Calculations on an O atom (bonded to 2 In and 1 Ga; 3.04 Å from the defect) at an O vacancy holding one H (charge -1; as H on metal; the missing O was bonded to 2 In and 1 Ga; nearest metals In at 1.6 Å, In at 2.0 Å, In at 2.9 Å, In at 3.5 Å and Ga at 3.5 Å) in low-density amorphous InGaZnO4 (5.24 g/cm³) with LAK on r2SCAN geometries (remark: such values missed their lab check; a learned potential made the glass; metals trap two of the electrons, and in HSE06 such forms are almost never as stable as charge +1) yield a ¹⁷O quadrupole coupling C_Q (eQV_zz/h) of 3.41 MHz.

Calculations on an O atom (bonded to 3 In and 1 Zn; 3.20 Å from the defect) at interstitial H (charge +1; as a hydroxyl; nearest metals Zn at 2.2 Å, In at 2.5 Å, In at 2.5 Å, Zn at 2.7 Å and In at 2.8 Å) in amorphous In-Zn-O with In:Zn = 5:1 with HSE06 on r2SCAN geometries (remark: such values missed their lab check; a learned potential made the glass) yield a ¹⁷O quadrupole coupling C_Q (eQV_zz/h) of -1.83 MHz.

Calculations on an O atom (neighbours Zn at 1.94 Å (which has 4 O), Zn at 2.10 Å (5 O), In at 2.13 Å (4 O), In at 2.18 Å (5 O); 2.85 Å from the defect) at interstitial H (charge -1; as H on metal; nearest metals In at 1.9 Å, Zn at 1.9 Å, Zn at 3.0 Å, In at 3.1 Å and In at 3.3 Å) in non-crystalline In–Ga–Zn oxide with [In]:[Ga]:[Zn] = 5:1:6 with DFT-r2SCAN (remark: such values missed their lab check; a learned potential made the glass; usually not the lowest form at this charge) yield a ¹⁷O quadrupole coupling C_Q (eQV_zz/h) of 2.44 MHz and an EFG asymmetry parameter η of 0.17.

Calculations on an O atom (bonded to 4 In at 2.05 to 2.33 Å) in amorphous In-Ga-Zn oxide (In:Ga:Zn = 2:2:1) (defect-free, quenched sample 6) with DFT-r2SCAN (remark: such values missed their lab check; a learned potential made the glass) yield a ¹⁷O quadrupole coupling C_Q (eQV_zz/h) of 2.24 MHz and an EFG asymmetry parameter η of 0.54.

Calculations on an O atom (bonded to 4 In; 3.02 Å from the defect) at an O vacancy holding one H (charge +1; as H on metal; the missing O was bonded to 3 In; nearest metals In at 1.6 Å, In at 2.2 Å, In at 2.4 Å, In at 3.1 Å and In at 3.8 Å) in amorphous In2O3 with HSE06 on r2SCAN geometries (remark: such values missed their lab check; a learned potential made the glass; includes a lasting rearrangement of the glass) yield a ¹⁷O quadrupole coupling C_Q (eQV_zz/h) of 2.23 MHz.

Calculations on an O atom (bonded to 1 In and 2 Zn; 3.45 Å from the defect) at an O vacancy (charge +2; the missing O was bonded to 1 In, 1 Ga and 2 Zn; nearest metals Ga at 1.9 Å, In at 2.4 Å, Zn at 2.4 Å, Zn at 2.9 Å and Zn at 3.0 Å) in non-crystalline In–Ga–Zn oxide with [In]:[Ga]:[Zn] = 3:1:2 with HSE06 on r2SCAN geometries (remark: such values missed their lab check; a learned potential made the glass; includes a lasting rearrangement of the glass) yield a ¹⁷O quadrupole coupling C_Q (eQV_zz/h) of 4.55 MHz.

Calculations on an O atom (bonded to 3 In; to 4 In without the defect; 1.92 Å from the defect) at interstitial H (charge -1; as a hydroxyl; nearest metals In at 2.6 Å, In at 2.6 Å, In at 2.6 Å, In at 2.8 Å and In at 3.1 Å) in amorphous In-Ga-O with In:Ga = 3:1 with DFT-r2SCAN (remark: such values missed their lab check; a learned potential made the glass; it may ionize in a larger cell; metals trap two of the electrons, and in HSE06 such forms are almost never as stable as charge +1; includes a lasting rearrangement of the glass; the sign means little, as η is near 1) yield a ¹⁷O quadrupole coupling C_Q (eQV_zz/h) of -3.30 MHz and an EFG asymmetry parameter η of 0.96.

Calculations on an O atom (bonded to 2 Ga and 1 Zn at 1.82 to 2.02 Å) in amorphous In-Ga-Zn oxide (In:Ga:Zn = 1:3:6) (defect-free, quenched sample 1) with LAK on r2SCAN geometries (remark: such values missed their lab check; a learned potential made the glass) yield a ¹⁷O quadrupole coupling C_Q (eQV_zz/h) of 4.57 MHz.

With HSE06 on r2SCAN geometries, we obtain for an O atom (bonded to 3 In and 1 Zn; 3.58 Å from the defect) at an O vacancy holding two H (charge 0; as two H on metals; the missing O was bonded to 1 In and 3 Zn; nearest metals Zn at 2.1 Å, Zn at 2.1 Å, Zn at 2.3 Å, In at 2.3 Å and Zn at 3.2 Å) in amorphous In-Zn oxide (In:Zn = 1:3) (remark: such values missed their lab check; a learned potential made the glass) a ¹⁷O quadrupole coupling C_Q (eQV_zz/h) of 3.44 MHz.

Calculations on an O atom (bonded to 1 In and 2 Ga at 1.81 to 2.19 Å) in amorphous In-Ga-O with In:Ga = 1:1 (defect-free, quenched sample 3) with HSE06 on r2SCAN geometries (remark: such values missed their lab check; a learned potential made the glass) yield a ¹⁷O quadrupole coupling C_Q (eQV_zz/h) of 5.36 MHz.

Calculations on an O atom (bonded to 1 In and 2 Ga; 3.36 Å from the defect) at interstitial H (charge +1; as a hydroxyl; nearest metals Zn at 2.5 Å, In at 2.6 Å, In at 2.9 Å, In at 3.1 Å and Ga at 3.2 Å) in non-crystalline In–Ga–Zn oxide with [In]:[Ga]:[Zn] = 4:2:3 with DFT-r2SCAN (remark: such values missed their lab check; a learned potential made the glass) yield a ¹⁷O quadrupole coupling C_Q (eQV_zz/h) of 5.41 MHz and an EFG asymmetry parameter η of 0.34.

Calculations on an O atom (bonded to 3 In and 1 Zn; 2.88 Å from the defect) at an O vacancy (charge +2; the missing O was bonded to 2 In and 1 Ga; nearest metals In at 2.1 Å, In at 2.2 Å, Ga at 2.2 Å, In at 3.2 Å and In at 3.9 Å) in amorphous In-Ga-Zn oxide (In:Ga:Zn = 4:1:1) with HSE06 on r2SCAN geometries (remark: such values missed their lab check; a learned potential made the glass) yield a ¹⁷O quadrupole coupling C_Q (eQV_zz/h) of 3.44 MHz.

Calculations on an O atom (bonded to 1 In and 3 Zn; 3.08 Å from the defect) at interstitial H (charge +1; as a hydroxyl; nearest metals Zn at 2.3 Å, Ga at 2.5 Å, Zn at 2.5 Å, In at 2.6 Å and Zn at 2.9 Å) in non-crystalline In–Ga–Zn oxide with [In]:[Ga]:[Zn] = 1:1:4 with LAK on r2SCAN geometries (remark: such values missed their lab check; a learned potential made the glass; includes a lasting rearrangement of the glass) yield a ¹⁷O quadrupole coupling C_Q (eQV_zz/h) of -2.96 MHz.

With LAK on r2SCAN geometries, we obtain for an O atom (bonded to 3 Ga; 2.58 Å from the defect) at interstitial H (charge -1; as H on metal; nearest metals Zn at 1.6 Å, Ga at 1.8 Å, Zn at 2.8 Å, Zn at 2.9 Å and Ga at 2.9 Å) in non-crystalline In–Ga–Zn oxide with [In]:[Ga]:[Zn] = 1:3:2 (remark: such values missed their lab check; a learned potential made the glass; usually not the lowest form at this charge) a ¹⁷O quadrupole coupling C_Q (eQV_zz/h) of 5.76 MHz.

With LAK on r2SCAN geometries, we obtain for an O atom (bonded to 2 In and 2 Zn; 2.96 Å from the defect) at an O vacancy holding two H (charge +2; as one H on metal and a hydroxyl; the missing O was bonded to 1 In, 1 Ga and 2 Zn; nearest metals In at 2.0 Å, Zn at 2.2 Å, Zn at 2.4 Å, Ga at 2.6 Å and Zn at 3.5 Å) in amorphous In-Ga-Zn oxide (In:Ga:Zn = 1:1:2) (remark: such values missed their lab check; a learned potential made the glass; includes a lasting rearrangement of the glass) a ¹⁷O quadrupole coupling C_Q (eQV_zz/h) of -2.73 MHz.

With HSE06 on r2SCAN geometries, we obtain for an O atom (bonded to 2 Ga and 2 Zn; to 2 Ga and 1 Zn without the defect; 2.50 Å from the defect) at an O vacancy holding one H (charge -1; as H on metal; the missing O was bonded to 1 Ga and 3 Zn; nearest metals Ga at 1.5 Å, Zn at 1.7 Å, Zn at 1.8 Å, Zn at 2.0 Å and Ga at 3.3 Å) in amorphous Ga-Zn-O with Ga:Zn = 1:1 (remark: such values missed their lab check; a learned potential made the glass; metals trap two of the electrons, and in HSE06 such forms are almost never as stable as charge +1) a ¹⁷O quadrupole coupling C_Q (eQV_zz/h) of 5.14 MHz.

Calculations on an O atom (bonded to 3 In at 2.09 to 2.22 Å) in non-crystalline In–Ga–Zn oxide with [In]:[Ga]:[Zn] = 2:1:1 (defect-free, quenched sample 5) with DFT-r2SCAN (remark: such values missed their lab check; a learned potential made the glass) yield a ¹⁷O quadrupole coupling C_Q (eQV_zz/h) of 3.79 MHz and an EFG asymmetry parameter η of 0.60.

Calculations on an O atom (bonded to 1 In and 2 Ga; 3.22 Å from the defect) at an O vacancy (charge +2; the missing O was bonded to 1 In and 2 Ga; nearest metals In at 1.8 Å, Ga at 1.9 Å, Ga at 2.2 Å, Ga at 3.5 Å and Zn at 3.7 Å) in amorphous In-Ga-Zn oxide (In:Ga:Zn = 1:2:1) with HSE06 on r2SCAN geometries (remark: such values missed their lab check; a learned potential made the glass; includes a lasting rearrangement of the glass) yield a ¹⁷O quadrupole coupling C_Q (eQV_zz/h) of 4.71 MHz.

With DFT-r2SCAN, we obtain for an O atom (bonded to 4 Zn; 3.98 Å from the defect) at an O vacancy (charge +2; the missing O was bonded to 1 Ga and 3 Zn; nearest metals Zn at 2.3 Å, Zn at 2.4 Å, Ga at 2.7 Å, Zn at 2.7 Å and Zn at 3.2 Å) in amorphous Ga-Zn-O with Ga:Zn = 1:5 (remark: such values missed their lab check; a learned potential made the glass; the sign means little, as η is near 1) a ¹⁷O quadrupole coupling C_Q (eQV_zz/h) of 1.53 MHz and an EFG asymmetry parameter η of 0.98.

Calculations on an O atom (bonded to 2 In and 1 Zn at 1.98 to 2.09 Å) in amorphous In-Zn-O with In:Zn = 1:1 (defect-free, quenched sample 2) with LAK on r2SCAN geometries (remark: such values missed their lab check; a learned potential made the glass) yield a ¹⁷O quadrupole coupling C_Q (eQV_zz/h) of 4.80 MHz.